First-principles data

With HSE, we obtain for a neutral Pd interstitial in rhombohedral Li2 O6 Pd1 Te1 (space group #146) (cell size N_atoms = 40) a calculated largest energy gap near the Fermi level of 1.834 eV and a calculated HOMO-LUMO energy gap ΔEHL of 0.819 eV.